Computed values

[r2SCAN-D4/SMD//B3LYP-D4 with 12 explicit outer waters] the aqueous equilibrium [Sn(H3SiO4)(H2O)3]⁺ ⇌ [Sn(H3SiO4)(OH)(H2O)2] + H⁺, ligand, in any protonation state: silicate (remark: the same calculation in ωB97M-V/SMD missed its lab check; the method's mean absolute error on like measurements is 2.6 log units): pKa (25 °C) = 2.0
[r2SCAN-D4/SMD//B3LYP-D4 with no outer waters and a literature proton hydration energy] loss of H⁺ and 2 H₂O from [Ba(C₃H₂O₄)(H₂O)₈] to form [Ba(C₃H₂O₄)(OH)(H₂O)₅]⁻ in water, ligand, in any protonation state: malonate (remark: the same calculation in ωB97M-V/SMD missed its lab check; the method's mean absolute error on like measurements is 4.0 log units): pKa (25 °C) = 17.3